DFT results

When a Zn atom (neighbours O at 1.89, 1.95, 2.00 and 2.01 Å; nearest metal Zn at 2.97 Å; 3.65 Å from the defect) at an O vacancy (charge +2; the missing O was bonded to 1 In, 1 Ga and 1 Zn; nearest metals Zn at 1.7 Å, In at 2.3 Å, Ga at 2.3 Å, Ga at 3.3 Å and Zn at 3.5 Å) in low-density a-InGaZnO₄ (ρ = 4.75 g/cm³) is calculated with r2SCAN meta-GGA (remark: such values missed their lab check; a learned potential made the glass), the C_Q (e²qQ/h) of ⁶⁷Zn is -14.7 MHz and the ηQ is 0.65.